Simulation summary

initially adsorbate-free Ru(0001) slab with O added at an areal density of 4.0 nm⁻², recoil ejection of Ru from the surface, single MD trajectory, 9.804 eV outward normal recoil of Ru (9 Ru-Ru, 1 Ru-O surface bonds, depth 1.13 Å below the top atom), cell area 0.76 nm², 0 K | r2SCAN molecular dynamics | net upward shift of the ruthenium atom 127.15 fs into the trajectory: 3.53 Å | net upward shift of the ruthenium atom 163.15 fs into the trajectory: 4.04 Å